According to HSE06-D3(BJ)//r²SCAN+rVV10 with a ωB97M-V cluster correction, the reaction O-H* + SiMe3(NHSiMe3) → O-SiMe2(NHSiMe3)* + CH4 (first ligand exchange) on OH-terminated amorphous SiO2 (4.1 OH nm⁻²) (in-plane supercell area of 1.45 nm²) (remark: r2SCAN+rVV10 missed its lab check on barriers; one patch of a glass that a learned potential made) has a forward barrier from the adsorbed state of 1.67 eV, a ΔE‡ relative to separated reactants of 0.42 eV, a reverse barrier height measured from the adsorbed product state of 2.65 eV and a maximum rise in energy from any state to a later one on the full reaction and desorption profile of 1.67 eV.

According to a mean-field microkinetic model on rev-vdW-DF2 (worse than guessing on published processes), Ru growth on Ru(10-11) by thermal ALD, half-cycle A: Ru(tmm)(CO)3, half-cycle B: H2O (doses: 10 Pa for 2 s then 100 Pa for 10 s, with 5 s purges, tmm: trimethylenemethane) (remark: this model missed its lab check; the model has no sink for the precursor's carbon, so any that stays limits growth; rests on which adsorbates are assumed to crowd each other; the precursor may go on decomposing, so the real window may end far lower; the film may be impure) has a low-temperature edge of the ALD window for temperatures scanned from 50 to 400 °C of 275 °C.

According to HISS, Sn on Si's site next to a vacancy of Si in diamond cubic Si (Fd-3m) (net spin 1 μB at charge +1 and 2 μB at charge 0) (remark: it has rearranged away from the named sites; the spin is unsure) has a generalized coordinate change ΔQ, charge states +1/0 of 2.63 amu^½ Å and a ΔR_max between charge states +1 and 0 of 0.23 Å.

At the LAK on r²SCAN geometries level, an O atom (neighbours Zn at 1.98 Å (which has 4 O), In at 2.04 Å (5 O), Zn at 2.10 Å (4 O), Zn at 2.11 Å (4 O); 2.33 Å from the defect) at interstitial H (charge 0; as H on metal; nearest metals Zn at 1.7 Å, Ga at 2.4 Å, Zn at 2.5 Å, Ga at 2.8 Å and In at 3.0 Å) in a-InGaZnO4 cooled at a rate of 270 × 10¹² K/s (remark: a learned potential made the glass; the structure isn't a minimum in HSE06; this form is never the stable one in HSE06) shows a s-like net spin within the atom's PAW radius of 0.006 electrons and a p contribution to the atom's net spin in its projector augmented-wave (PAW) sphere of 0.127 electrons.

According to r²SCAN, HfO2 (P21/c) (baddeleyite-type, a < b < c setting, β = 100°, uniaxial strain ⊥ (001), no lateral cell relaxation) has a volume strain εV in tension at ε = 9% of 9.0 %.

At the harmonic transition-state theory on RPBE//rev-vdW-DF2 level, the reaction MoO* → Mo* + O* on Mo(110) precovered with 10.7 O per nm² (in-plane cell area 1.12 nm²) (remark: the layer rearranges into a higher form than its reference, and a lower one may exist; an adsorbed state may be short-lived; the layer has a lower arrangement that the search missed; the saddle has no imaginary mode on a rigid slab; may be too fast, as any rise to the separated fragments isn't counted) shows a log10 k_fwd (s⁻¹) at 200 °C of 1.6, a log10 k_fwd (s⁻¹) at 300 °C of 3.5 and a log10 k_fwd (s⁻¹) at 400 °C of 4.9.

At the a collision-limit estimate on r²SCAN-D4//PBE0-D3(BJ) with Lindemann falloff level, the gas-phase reaction CH3CHCHC(CH3)O → CH3C(O)CHCHCH2 + H (remark: not checked against measurements) shows a decadic logarithm of the maximum rate coefficient in s⁻¹ at 300 °C in 100 Pa of N2 of -13.3.

At the HSE06 (partly with r²SCAN force constants) + T-matrix and Boltzmann transport level, C(i) in wurtzite AlN (P63mc) (+2 charge state, 1 × 10²⁰ defects per cm³, at 300 K within the relaxation time approximation, excluding scattering by free carriers) (remark: the same calculation in r2SCAN missed its lab check on dopants that give free carriers; the defect's scattering is probably a little low; from a small supercell, whose images affect the defect strongly; rough, as a distortion around the defect is nearly unstable) shows an upper cutoff frequency for 50% of the cumulative phonon thermal conductivity of 4.9 THz and a phonon mean free path (MFP) at which cumulative κ reaches 50% of the total of 62 nm.

According to r²SCAN, wurtzite-type GaN with magnesium substituted on 25% and zirconium on 25% of the cation sites (fully relaxed, one Ga24Mg12Zr12N48 SQS, lowest unconstrained polarization switching pathway found for 48 f.u.) (remark: not checked against measurements) has an energy barrier for polarization reversal of 68.5 meV per formula unit.

According to HSE, fluorine interstitial defect in amorphous In-Ga-Zn oxide of metal composition In:Ga:Zn = 1:1:2 (site of a three-coordinate fluoride anion at charge -1, F bound to two Zn atoms at 2.00 and 2.14 Å and one Ga at 2.10 Å, Fermi energy at the conduction band edge, with respect to ½F2) (remark: a learned potential made the glass; not checked against measurements; one site in one model; includes a lasting rearrangement of the glass) has a formation energy at charge -1 of -2.80 eV.

At the r²SCAN-D4//ωB97X-D3(BJ) level, the gas-phase dissociative electron attachment e⁻ + FeCpH → FeCp⁻ + H (remark: not checked against measurements) shows a thermochemical threshold at 0 K of 2.27 eV.

According to rev-vdW-DF2//r²SCAN+rVV10, Mo(CO)6 adsorbed on a full inhibitor layer of 3-hexyne (bound by hexyne → C6H9* + ½ H2; 3.4 per nm²), less one molecule per cell, on bare W(110) slab (A = 1.48 nm² per cell) (remark: not checked against measurements; the adsorbed molecule has taken so much charge that it has all but reacted) has a ΔE_ads for the molecularly adsorbed state (negative = stable) of -3.39 eV.

At the r²SCAN+rVV10 level, a 4-layer stack of BN in Ab Ba Ac Ca stacking (sites lettered from the bottom, anions in capitals) (remark: not checked against measurements) shows a valence band edge vs. the vacuum level above the top surface (at 0.95 of the way along Γ→K) of -5.970 eV, a contribution of layer 1 from the bottom to the valence band maximum of 61 %, a contribution of layer 2 from the bottom to the valence band maximum of 38 %, a contribution of layer 3 from the bottom to the valence band maximum of 1 %, a contribution of layer 4 from the bottom to the valence band maximum of 0.00 % and a M-valley conduction band edge Ec relative to the vacuum level on the upper side of -1.163 eV.

According to ωB97X-D3(BJ), gaseous CrOBr (name: bromooxochromium) has a zero-point vibrational energy of 0.091 eV.

According to B3LYP-D4/C-PCM, the first transition state in the aqueous cleavage of the Si-N bond of Si(OSiH3)2(OH)-NHSiH3 (a cluster model of silicon oxynitride) by acid hydrolysis with H3O⁺ (3 further explicit waters, etchant at 1 mol/L, associative path; at this point: Si-O forms) has a length of the Si–N bond to the leaving group of 1.876 Å, a magnitude of the imaginary vibrational frequency of 112 cm^-1, a length of the forming Si–O bond of 2.392 Å and an entering group–reaction centre–leaving group angle of 177 deg.

According to LAK on r²SCAN geometries, an O atom (bonded to 3 Ga at 1.82 to 1.91 Å) in In-Ga-Zn oxide (amorphous, 2:2:1 metal atomic ratio) (melt-quench model no. 5, without defects) (remark: such values missed their lab check; a learned potential made the glass; the sign means little, as η is near 1) has an oxygen-17 quadrupolar coupling C_Q of -2.40 MHz.